Compound & Space group & Method & Cell volume per atom [Å³/atom] \\
\hline
GeSe2O6 & P2_1/c & r2SCAN & 14.2 \\